Calculations on the (110) surface of Sc6N5 (C2/m) (4.5 Å film) with r²SCAN yield a ⟨d_NN⟩ of 2.053 Å, a geometric slab thickness excluding atomic radii of 3.677 Å and a minimum interatomic distance of 1.994 Å. With HISS, we obtain for an As dopant on a P site in a sheet of AlNaP₂Se₆ (doped with 7.14% arsenic) (remark: doubtful: the step to a band edge, which was taken from another method's bands, may not hold here) a calculated largest eigenvalue gap in the neighborhood of the Fermi level of 3.487 eV and a calculated energy gap between occupied and unoccupied states of 3.487 eV. With r²SCAN+rVV10, we obtain for a Fe dopant on an In site (site 2 of 2) in In₃N₂Y₉ (No. 164) (substitution level 1/6) an energy of substitution of 2.6 eV. With HSE12s, we obtain for the (11-20) facet of BrF₂Rb (No. 166) (film thickness 6.8 Å) an ionization potential of 7.0 eV. Calculations on Cu₂O₇W₂ (No. 2) with HSE yield a calculated E_g of 1.8 eV. With r²SCAN, we obtain for a neutral Pt-on-Al antisite in CaPtAl (Pbcm) (24-atom cell) (remark: doubtful: the result may have an error that comes from the set-up or the analysis) an average outward displacement of the defect's nearest neighbors of 0.030 Å. With GGA-PBEsol, we obtain for the (100) facet of Cs₂MnO₄Rb (No. 44) (film thickness 12.5 Å) an electron affinity (EA) of 1.8 eV. With PET-OMAD-S (machine-learned potential), we obtain for CHf₄N₆Ti₃ (No. 160) an incompressibility of 254 GPa. Calculations on Cd₇SeTe₇Zn (No. 25) with WC (remark: doubtful: it includes the strain energy of another functional's geometry) yield a ΔH_mix relative to Zn₈SeTe₇ (Pmm2) and Cd₈SeTe₇ (Pmm2) of 10.46 meV/atom. Calculations on Sc6AlGaO (F-43m) with SCAN+rVV10 yield a formation energy of -1.0 eV per atom. With HSE, we obtain for a Mn dopant on a vanadium site in AuPdS₄V₂ (No. 164) (substitution level 1/8) a near-Fermi-level density of states (DOS, window half-width ≈ 0.4 eV) of 0.296 states/eV per atom. Calculations on the (10-11) facet of Pd₃Te₄ (No. 166) (film thickness 10.5 Å) with LDA (remark: doubtful: it includes the strain energy of another functional's geometry) yield a surface formation energy of 0.9 J m⁻². With r²SCAN, we obtain for a neutral Pt antisite on the Ni site (site 3 of 3) in MoNi₅Pt₆ (No. 65) (vs. pure elements, 36 atoms/cell) a formation enthalpy of 0.2 eV. With LDA, we obtain for Cd₂GePt₂Si (No. 26) a calculated E_g of 0.0 eV. With r²SCAN, we obtain for AuGdSn (No. 186) a net magnetization of 2.3 μ_B/atom. With HISS, we obtain for Y5Ge3 (P63/mcm) a near-Fermi-level density of states (DOS, window half-width ≈ 0.4 eV) of 0.392 states/eV per atom.